* Lu3Cu3SeS5 in P31m: DFT-PBEsol electron effective mass m* 0.64 m_0